Simulation summary

| crystal | space group | theory | result |
|---|---|---|---|
| Na12(CN2)5 | C2/m | r²SCAN+rVV10 | ΔHf -0.51 eV/atom |
| GaLuO3 (10-10) surface | P63cm | r2SCAN meta-GGA | surface energy σ 1.25 J/m^2 |
| TiBi2O5 (001) surface | Cm | r2SCAN meta-GGA | surface energy σ 0.95 J/m^2 |
| GaMoGe | Pnma | r2SCAN meta-GGA | ρ_calc 8.29 g/cm³; signed distance to the hull of all other phases (positive above) 167 meV per atom; cohesive energy of the solid 4.11 eV/atom; DOS at the Fermi level 0.70 per eV per atom |
| Sn2ZnCdN4 | Pc | r²SCAN+rVV10 | compression modulus 145 GPa |
| GaZn3Au2RhNi2 | I4mm | r2SCAN meta-GGA | volume per atom 13.6 A^3/atom |
| GaF2 | Pnma | r2SCAN meta-GGA | net spin moment 0.00 μB per atom |
| Cd2K2AsI3 | P-4m2 | r²SCAN+rVV10 | shear modulus μ 7 GPa; Young's modulus E 18 GPa |